Simulation summary

[r2SCAN+rVV10] surface-fluorinated (-111)-oriented monoclinic HfO2 (fluorine areal density 18.3 nm⁻²), surface Hf atom (bonded to 3 O and 4 F, and to O of the adsorbate; 2.2 Å below the adsorbate-free surface's top heavy atom) beside intact adsorbed O3, adsorbed at an areal density of 0.76/nm² (remark: the surface is metastable, as it has a lower form): minimum bond distance r_min(Hf–O) = 1.96 Å, longest Hf–O bond length = 2.26 Å, minimum bond distance r_min(Hf–F) = 2.04 Å, longest Hf–F bond length = 2.37 Å, d(Hf–O_ads) = 2.60 Å